At the r²SCAN+rVV10 level, an Ir(110) substrate with a pseudomorphic Re coating (3 ML) shows a work function of 4.61 eV, a shortest interfacial bond length to substrate Ir of 2.72 Å, a QTAIM (Bader) charge per atom of the first layer of 0.42 e, a top-layer spin magnetic moment per atom (Hirshfeld, absolute value) of 0.00 μB and a top-layer d-band centroid relative to the Fermi energy of -0.77 eV.
According to rev-vdW-DF2//r²SCAN+rVV10, Mo(110), with half a layer of O in threefold hollows (2×1), after adsorbing 7.2 Cl per nm² (1.12 nm² cell) (remark: a rebuilt layer, which a real surface needn't reach; r2SCAN+rVV10 missed its lab check on level shifts) has a work function of 5.25 eV and a Δφ vs. the unmodified surface of -0.08 eV.
According to r2SCAN meta-GGA, a free-standing (110) slab, 0.67 nm thick, of Rh (rhodium metal) [Fm-3m] (slab of 5 atomic layers, ordered Cl adlayer (9.8 atoms/nm²) on the top surface) (remark: this method missed its lab check on elements' work functions; magnetic here, unlike the bulk, perhaps spuriously) has an electron work function W, mean of the top and bottom sides of 5.05 eV.
At the PBEsol on rescaled r²SCAN geometries level, a free-standing (111) slab, 1.89 nm thick, of Al3Sc (scandium trialuminide) [Pm-3m] (slab of 8 atomic layers, ordered H adlayer (3.5 atoms/nm²) on the top surface) (remark: this method missed its lab check on elements' work functions) shows an electron work function W, mean of the top and bottom sides of 4.27 eV.
At the r²SCAN+rVV10 level, pseudomorphic Ta on Mo(100) (1 monolayer) (remark: the slab's magnetism may be an artefact) shows a work function of 4.22 eV, a shortest interfacial bond length to substrate Mo of 2.69 Å, a QTAIM (Bader) charge per atom of the first layer of 0.26 e, a top-layer spin magnetic moment per atom (Hirshfeld, absolute value) of 0.07 μB and a top-layer d-band centroid relative to the Fermi energy of 0.68 eV.
At the r²SCAN+rVV10 level, an Nb(110) substrate with a pseudomorphic Al coating (1 monolayer) shows a work function of 4.34 eV, a shortest interfacial bond length to substrate Nb of 2.79 Å, a QTAIM (Bader) charge per atom of the first layer of -0.08 e and a top-layer spin magnetic moment per atom (Hirshfeld, absolute value) of 0.00 μB.
According to r2SCAN meta-GGA, a free-standing (111) slab, 1.42 nm thick, of Ag (silver) [Fm-3m] (6-layer slab) (remark: this method missed its lab check on elements' work functions) has a work function of 4.41 eV.
According to rev-vdW-DF2, one Sb atom on free-standing monolayer 1H-NbS2 with one S vacancy in the upper face (where it lands from above, in a periodic sheet of 47 atoms) has a work function on the side with the atom of 5.84 eV.
According to r²SCAN+rVV10, bare Cu(110) following bromine adsorption, 1.4 × 10¹⁴ cm⁻² Br added (simulation cell with a 0.72 nm² cross-section parallel to the surface) (remark: this method missed its lab check on level shifts) has a work function of 4.96 eV and a Δφ vs. the unmodified surface of 0.42 eV.
According to rev-vdW-DF2, Mo3Si(110) slab with Si termination and an adsorbed layer of Si atoms (1.35 nm² of surface per periodic cell) has a work function Φ at 8.9 nm⁻² of 4.97 eV, an average Bader charge per adsorbate at a coverage of 8.9 nm⁻² of -0.05 e, a work function Φ at 11.8 nm⁻² of 4.67 eV, an average Bader charge per adsorbate at a coverage of 11.8 nm⁻² of -0.04 e, a work function Φ at 14.8 nm⁻² of 4.70 eV and an average Bader charge per adsorbate at a coverage of 14.8 nm⁻² of -0.03 e.
According to rev-vdW-DF2, an adlayer of CN on Al/Co-terminated CoAl(110) (0.91 nm² cell) (remark: the surface itself rearranges; at best metastable in rev-vdW-DF2) has a work function Φ at 7.7 nm⁻² of 5.67 eV, an average Bader charge per adsorbate at a coverage of 7.7 nm⁻² of -1.21 e, a work function Φ at 9.9 nm⁻² of 7.43 eV and an average Bader charge per adsorbate at a coverage of 9.9 nm⁻² of -1.00 e.
At the PBEsol on rescaled r²SCAN geometries level, a free-standing 0.96 nm diameter [100] nanowire of IrAl [Pm-3m] (16 atoms per repeat, as Al8Ir8) (remark: this method missed its lab check on elements' work functions) shows a work function of 4.62 eV.